Simulation summary

Lu (P63/mmc, no. 194), (10-10)-oriented surface, 18.2 Å thick layer
functional: DFT (PBE)
electronic DOS in a window of about ±0.2 eV centered on the Fermi energy: 1.725 states/eV per atom

ordered TaAs0.5P0.5 (Imm2, no. 44), (0 1 0)-oriented surface, 5.1 Å thick layer
functional: DFT (PBE)
electronic DOS in a window of about ±0.2 eV centered on the Fermi energy: 0.840 states/eV per atom

ZrB12 (Fm-3m, no. 225), (0 0 1)-oriented surface, 7.4 Å thick layer
functional: DFT (PBE)
electronic DOS in a window of about ±0.2 eV centered on the Fermi energy: 0.227 states/eV per atom

HfSeTe (P3m1, no. 156), 2D sheet, 3-layer-thick film
functional: vdW-DF-cx
electronic DOS in a window of about ±0.2 eV centered on the Fermi energy: 0.220 states/eV per atom

Ta2WN3 (P-62m)
functional: DFT (PBEsol)
electronic DOS in a window of about ±0.2 eV centered on the Fermi energy: 0.492 states/eV per atom
Hill-averaged shear modulus G_H: 142.7 GPa
Young's modulus E in the Hill approximation: 376.0 GPa
c11: 494.0 GPa
c12: 285.9 GPa
c13: 220.7 GPa

C54 TiSi2 (Fddd), (100) surface, 7.1 Å film
functional: DFT (PBE)
electronic DOS in a window of about ±0.2 eV centered on the Fermi energy: 0.636 states/eV per atom

Au, (0 0 1)-oriented surface, 8.2 Å thick layer
functional: optB88-vdW
electronic DOS in a window of about ±0.2 eV centered on the Fermi energy: 0.291 states/eV per atom

4Hc-TaSe2 (P63mc, no. 186), 2D sheet, 2-layer-thick film
functional: DFT (r2SCAN)
electronic DOS in a window of about ±0.2 eV centered on the Fermi energy: 0.754 states/eV per atom

Ta2WCN2 (Amm2), (010) surface, 8.8 Å film
functional: DFT (PBEsol)
electronic DOS in a window of about ±0.2 eV centered on the Fermi energy: 0.474 states/eV per atom

MnFeAl2Sn2 (P-4m2, no. 115), (0 0 1)-oriented surface, 12.0 Å thick layer
functional: DFT (PBE)
electronic DOS in a window of about ±0.2 eV centered on the Fermi energy: 0.598 states/eV per atom
spin polarization near E_F: -54.87 %
highest spin moment of any atom: 2.270 μB

Ta4WC5 (Immm, no. 71)
functional: DFT (PBE)
electronic DOS in a window of about ±0.2 eV centered on the Fermi energy: 0.364 states/eV per atom

hcp Ag (P63/mmc, no. 194), (11-20)-oriented surface, 4.3 Å thick layer
functional: BLYP
remark: doubtful
electronic DOS in a window of about ±0.2 eV centered on the Fermi energy: 0.224 states/eV per atom

FeB (Pnma, no. 62), (0 0 1)-oriented surface, 5.9 Å thick layer
functional: DFT (PBEsol)
electronic DOS in a window of about ±0.2 eV centered on the Fermi energy: 0.609 states/eV per atom
spin polarization near E_F: -51.36 %
highest spin moment of any atom: 1.894 μB

YLiSi (P-62m, no. 189)
functional: DFT (PBEsol)
remark: doubtful
electronic DOS in a window of about ±0.2 eV centered on the Fermi energy: 0.106 states/eV per atom

MoRu2Al (Fm-3m), (110) surface, 4.3 Å film
functional: DFT (PBEsol)
electronic DOS in a window of about ±0.2 eV centered on the Fermi energy: 0.630 states/eV per atom

Ti2RuCu (P4/mmm, no. 123), (1 1 0)-oriented surface, 8.6 Å thick layer
functional: DFT (PBEsol)
electronic DOS in a window of about ±0.2 eV centered on the Fermi energy: 0.947 states/eV per atom

HfZr2N3 (P-3m1, no. 164), (10-10)-oriented surface, 11.2 Å thick layer
functional: vdW-DF2
electronic DOS in a window of about ±0.2 eV centered on the Fermi energy: 0.392 states/eV per atom

CoNiCu (C2/m, no. 12), (1 0 0)-oriented surface, 18.3 Å thick layer
functional: DFT (LDA)
electronic DOS in a window of about ±0.2 eV centered on the Fermi energy: 1.111 states/eV per atom
spin polarization near E_F: -65.98 %
highest spin moment of any atom: 1.634 μB

NbWMo (Fmm2), (100) surface, 6.4 Å film
functional: DFT (LDA)
electronic DOS in a window of about ±0.2 eV centered on the Fermi energy: 1.421 states/eV per atom

TaTiAl8 (P2/m), (110) surface, 5.1 Å film
functional: DFT (PBE)
remark: doubtful
electronic DOS in a window of about ±0.2 eV centered on the Fermi energy: 0.646 states/eV per atom

Ca3Hg2 (P4/mbm, no. 127), (1 0 0)-oriented surface, 4.2 Å thick layer
functional: DFT (PBE)
electronic DOS in a window of about ±0.2 eV centered on the Fermi energy: 0.861 states/eV per atom

MnP-type PdSi (Pnma), (001) surface, 15.2 Å film
functional: DFT (PBEsol)
electronic DOS in a window of about ±0.2 eV centered on the Fermi energy: 0.374 states/eV per atom

Mn2NiAu (P4/mmm), (110) surface, 6.3 Å film
functional: DFT (PBE)
electronic DOS in a window of about ±0.2 eV centered on the Fermi energy: 0.648 states/eV per atom
highest spin moment of any atom: 3.935 μB

MoTe2 (P21/m, no. 11), 2D sheet, thickness 1 layer
functional: DFT (LDA)
electronic DOS in a window of about ±0.2 eV centered on the Fermi energy: 0.234 states/eV per atom